Crystal & System & Method & Remark & Result \\
\hline
Si36O75H6 model of amorphous SiO2 with a 1:6 OH-to-Si ratio & reaction Si-O + HF → Si-F + H-O of one molecule with one Si-O bond, search over bonds of this kind, lowest result & PBE0-D3(BJ) on r²SCAN+rVV10 geometries & barely checked against measurements; the glass is a bond-switching model; probably about 0.2 eV too low, to judge by coupled cluster on molecules; the attacked bond doesn't fully break & saddle-point energy (isolated molecule + pristine glass taken as zero) 0.60 eV \\
a-SiO2 with an OH site density of 4.1 sites/nm² & reaction O-H* + Ru(tmm)(CO)3 → O-Ru(CO)3(tmm·H)* (Ru(tmm)(CO)3 = tricarbonyl(trimethylenemethane)ruthenium) at a full inhibitor layer of HCOOH (bound by HCOOH + OH* → CHO2* + H2O; 4.1 per nm²), less one molecule per cell,, lateral cell area: 1.45 nm² & HSE06-D3(BJ)//r²SCAN+rVV10 & not checked against measurements; one patch of a glass that a learned potential made; the slab has a lower form & apparent activation energy relative to the separated reactants 0.83 eV; surface reaction barrier starting from the adsorbed state 1.42 eV; change in transition-state energy on inhibition, inhibited minus uninhibited, most favourable site on each surface 0.71 eV; ΔEr for forming the adsorbed products from the non-interacting reactants 0.05 eV \\
amorphous Si3N4 with surface densities of 4.3 NH2 and 4.3 NH per nm² & reaction N-H* + Hf(MeCp)2Me(OMe) → N-Hf(MeCp)2(OMe)* + CH4 (Hf(MeCp)2Me(OMe) = methoxo(methyl)bis(methylcyclopentadienyl)hafnium) at a full inhibitor layer of acetylacetone (enol) (bound by Hacac + NH2* → C5H7O2* + NH3; 3.4 per nm²), lateral cell area: 1.16 nm² & optB88-vdW//r²SCAN+rVV10 & not checked against measurements; from a constrained structure, not a true saddle; its edge-sharing tetrahedra may be unusually reactive; one patch of a glass that a learned potential made; the slab has a lower form & apparent activation energy relative to the separated reactants 6.78 eV; surface reaction barrier starting from the adsorbed state 7.79 eV; change in transition-state energy on inhibition, inhibited minus uninhibited, most favourable site on each surface 6.93 eV \\
a-Ta2O5 with an OH site density of 4.7 sites/nm² & reaction O-[C5H13O2Si]* + Hf(NMe2)4 → O-Hf(NMe2)3* + [C5H13O2Si]NMe2 (Hf(NMe2)4 = tetrakis(dimethylamido)hafnium) at a full inhibitor layer of trimethoxy(propyl)silane (bound by Si(nPr)(OMe)3 + H* → SiC5H13O2* + CH4O; 1.6 per nm²), less one molecule per cell,, lateral cell area: 1.27 nm² & optB88-vdW//r²SCAN+rVV10 & not checked against measurements; from a constrained structure, not a true saddle; one patch of a glass that a learned potential made; other bonds change too; the slab has a lower form & apparent activation energy relative to the separated reactants 0.31 eV \\
bare C54 TiSi2(001) surface & reaction [CH3O]* + Hf(NMe2)4 → NMe2* + [CH3O]Hf(NMe2)3 (Hf(NMe2)4 = tetrakis(dimethylamido)hafnium) at a full inhibitor layer of trimethoxy(propyl)silane (bound by Si(nPr)(OMe)3 → SiC5H13O2* + CH3O*; 1.3 per nm²), lateral cell area: 1.57 nm² & optB88-vdW//r²SCAN+rVV10 & not checked against measurements; a higher saddle may lie on the way; an unconfirmed saddle; the slab has a lower form & apparent activation energy relative to the separated reactants 0.13 eV; surface reaction barrier starting from the adsorbed state 1.15 eV \\
amorphous Si2N2O & reaction Si-N + H2O → Si-OH + H-N of one molecule with one Si-N bond, at one 1.79 Å bond picked for a low transition state, with the attacked Si bonded to 4 N, and the leaving N to 3 Si at angles of 93° and 156° to the bond & r²SCAN on r²SCAN+rVV10 geometries & barely checked against measurements; a learned potential made the glass; probably about 0.2 eV too low, to judge by coupled cluster on molecules & saddle-point energy (isolated molecule + pristine glass taken as zero) 0.17 eV; activation barrier ΔE‡ referenced to the molecule's most stable precursor state at the bond 0.40 eV \\
a-Al2O3 with an OH site density of 7.2 sites/nm² & reaction Mo(CO)6 → Mo(CO)5* + CO at a full inhibitor layer of (dimethylamino)trimethylsilane (bound by SiMe3(NMe2) + H* → SiC3H9* + C2H7N; 2.7 per nm²), less one molecule per cell,, lateral cell area: 1.11 nm² & optB88-vdW//r²SCAN+rVV10 & not checked against measurements; one patch of a glass that a learned potential made; the slab has a lower form & apparent activation energy relative to the separated reactants 0.39 eV; surface reaction barrier starting from the adsorbed state 1.24 eV; ΔEr for forming the adsorbed products from the non-interacting reactants -0.49 eV; reaction energy from the separated reactants to the separated products -0.11 eV \\
Ru (0001), bare & reaction [CHO2]* + Hf(NMe2)4 → NMe2* + [CHO2]Hf(NMe2)3* (Hf(NMe2)4 = tetrakis(dimethylamido)hafnium) at a full inhibitor layer of HCOOH (bound by HCOOH → CHO2* + ½ H2; 7.6 per nm²), less one molecule per cell,, lateral cell area: 1.57 nm² & rev-vdW-DF2//r²SCAN+rVV10 & not checked against measurements; from a constrained structure, not a true saddle & apparent activation energy relative to the separated reactants 0.87 eV; surface reaction barrier starting from the adsorbed state 1.64 eV \\
clean (100) surface of TiN & reaction Ru(chd)(CO)3 → Ru(chd)(CO)2* + CO* (Ru(chd)(CO)3 = tricarbonyl(1,3-cyclohexadiene)ruthenium) at a full inhibitor layer of butanal (bound by butanal → C4H7O* + ½ H2; 5.6 per nm²), less one molecule per cell,, lateral cell area: 1.78 nm² & optB88-vdW//r²SCAN+rVV10 & not checked against measurements & apparent activation energy relative to the separated reactants 1.14 eV; change in transition-state energy on inhibition, inhibited minus uninhibited, most favourable site on each surface 1.88 eV; ΔEr for forming the adsorbed products from the non-interacting reactants 0.59 eV \\
Cu2O(100) with 5.6 bridging OH per nm² (a model of copper's native oxide) & reaction O-H* + MoOCl4 → O-MoOCl3* + HCl, 1.43 nm² cell & optB88-vdW//r²SCAN+rVV10 & r2SCAN+rVV10 missed its lab check on barriers; a spin crossing wasn't calculated & apparent activation energy relative to the separated reactants -1.68 eV \\
amorphous HfO2 with 6.7 OH per nm² & reaction O-H* + Hf(MeCp)2Me2 → O-Hf(MeCp)2Me* + CH4 (Hf(MeCp)2Me2 = dimethylbis(methylcyclopentadienyl)hafnium), 1.19 nm² cell & rev-vdW-DF2//r²SCAN+rVV10 & r2SCAN+rVV10 missed its lab check on barriers; a higher saddle may lie on the way; an approximate top, which may be no true saddle; one patch of a glass that a learned potential made & apparent activation energy relative to the separated reactants -0.29 eV \\
P-doped amorphous SiO2 (PSG) with eight Si atoms for every P atom (simulation cell Si32P4O74) & reaction Si-O + HF → Si-F + H-O of one molecule with one Si-O bond, search over bonds of this kind, lowest result & r²SCAN+rVV10 & barely checked against measurements; the glass is a bond-switching model; probably about 0.2 eV too low, to judge by coupled cluster on molecules; the molecule may have easier ways to react & saddle-point energy (isolated molecule + pristine glass taken as zero) 0.42 eV \\